First-principles data

r2SCAN meta-GGA gives the (11-20) surface of Nb4As3N (P63/mmc) a surface energy of 1.91 J/m². r2SCAN meta-GGA predicts that Au1 K1 S1(110) (Ccc2, No. 37) has a surface energy of 0.31 J/m². r2SCAN meta-GGA gives H6 Ir1 Y1(331) (F-43m, No. 216) (remark: may be polar) a surface energy of 0.92 J/m². r2SCAN+rVV10 predicts that Ga4 Sb4 Te1 Zn1(130) (P1, No. 1) has a surface energy of 0.66 J/m². r2SCAN meta-GGA predicts that O25 Ta9 V1(101) (I-4, No. 82) has a surface energy of 1.02 J/m². r2SCAN meta-GGA predicts that the (0001) surface of Ni2In-type MnCoSi (P63/mmc) (remark: perhaps lowered by a distortion) has a surface energy of 1.50 J/m². r2SCAN+rVV10 predicts that Sb2 Zn1(111) (P41212, No. 92) has a surface energy of 0.57 J/m². DFT (PBEsol) predicts that Cd3 La1 Pd2(30-31) (P6/mmm, No. 191) has a surface energy of 1.02 J/m².